Compound, Symmetry, Case, Functional, Calculated direct band gap [eV], lab value
Ga₃AlAs₄, #8, -, DFT (PBEsol), 0.614, "Ga0.75Al0.25As (alloy, F-43m): band gap = 1.81 eV (film, 300 K, direct, reflectivity)"
tetragonal rutile SnO₂, -, -1% biaxial strain in the (001) plane, GW (G0W0@PBE), 1.925, "unstrained SnO2 (rutile, P42/mnm): band gap = 3.5 eV"